compound; symmetry; case; experimental value; functional; result
HfSbSeSi4TiZr; Cmcm, orthorhombic; -; -; DFT (r2SCAN); "calculated density 6.39 g/cm3; decomposition energy (negative if stable) 63 meV/atom; cohesive energy Ec 5.21 eV/atom; density of states at the Fermi level 0.30 per eV per atom"
AlAs9In8; Cmc21, orthorhombic; -; -; r2SCAN+rVV10; "calculated density 5.45 g/cm3; decomposition energy (negative if stable) 10 meV/atom; cohesive energy Ec 3.29 eV/atom"
Ge64Pd; R-3m, rhombohedral; -; -; DFT (r2SCAN); "calculated density 5.34 g/cm3; decomposition energy (negative if stable) 30 meV/atom; cohesive energy Ec 3.87 eV/atom"
Ru8Si7Ti; Pm-3m, cubic; -; -; revTPSS; "calculated density 8.73 g/cm3; density of states at the Fermi level 0.17 per eV per atom"
Hf7IO16; P1, triclinic; no spin; -; DFT (r2SCAN); "calculated density 9.86 g/cm3; cohesive energy Ec 7.06 eV/atom"
CsO6Ti3; C2/m, monoclinic; -; -; DFT (PBEsol); "calculated density 4.28 g/cm3; decomposition energy (negative if stable) -2 meV/atom; density of states at the Fermi level 0.43 per eV per atom"
β-copper gallium oxide; -; -; CuGaO2 (R-3m): density 6.034 g/cm³ (X-ray); DFT (r2SCAN); "calculated density 5.76 g/cm3; decomposition energy (negative if stable) 174 meV/atom; cohesive energy Ec 4.44 eV/atom"
GaPtSi; R-3m, rhombohedral; -; -; DFT (r2SCAN); "calculated density 9.77 g/cm3; cohesive energy Ec 4.96 eV/atom; density of states at the Fermi level 0.345 per eV per atom"
AsPd6Si2; P-62m, hexagonal; -; -; DFT (r2SCAN); "calculated density 9.70 g/cm3; decomposition energy (negative if stable) 44 meV/atom; cohesive energy Ec 4.65 eV/atom; density of states at the Fermi level 0.17 per eV per atom"
C15Nb6Sc10; Im-3m, cubic; -; -; DFT (r2SCAN); "calculated density 5.16 g/cm3; decomposition energy (negative if stable) 50 meV/atom; cohesive energy Ec 6.90 eV/atom; density of states at the Fermi level 0.26 per eV per atom"
Ca2Sb2O7; Fd-3m; -; -; r2SCAN+U; "calculated density 5.23 g/cm3; decomposition energy (negative if stable) 27 meV/atom"
As4OSSn6; Pm, monoclinic; -; -; DFT (r2SCAN); "calculated density 6.05 g/cm3; decomposition energy (negative if stable) 135 meV/atom; cohesive energy Ec 3.30 eV/atom; density of states at the Fermi level 0.28 per eV per atom"